Calculated properties

RuNiAl2 [P4/mmm], Ir substituting for Ru, 1 in 8 by SCAN (remark: doubtful: it includes the strain energy of another functional's geometry) → substitutional energy -0.9 eV
monoclinic PdPtSi [Pm, no. 6] by PBEsol → mean separation ⟨d⟩ between silicon and its 9 closest neighbors 2.543 Å
trigonal Zn3SSeTe(11-20) surface [P3m1, no. 156], 6.0 Å thick layer by PBEsol → mean nearest-neighbour (NN) spacing 2.369 Å, film thickness t from the outermost nuclear positions 4.747 Å, minimum interatomic distance 2.254 Å
Cu7Ni5Al4 [P-43m] by LDA → computed bandgap 0.0 eV
LiTiO2 [P4/mmm], (110) surface, 4.2 Å film by MACE-MPA-0 (machine-learned potential) → γ_surf 0.5 J m-2
trigonal Pt2SSe2Te [P3m1, no. 156] by PBE+D3(BJ) → cell length a 3.801 Å, cell length c 9.619 Å, density ρ 9.763 g cm⁻³, mean nearest-neighbour (NN) spacing 2.533 Å, average layer spacing d_avg 9.619 Å
orthorhombic TiRuO4 [Cmmm, no. 65] by PBE → cell length a 6.547 Å, b-axis length 6.662 Å, cell length c 2.968 Å
monoclinic NaLi3V4O12 [C2, no. 5] by WC (remark: doubtful: it includes the strain energy of another functional's geometry) → E_mix (ref. NaVO3 and LiVO3, both C2/c) 1.211 meV atom⁻¹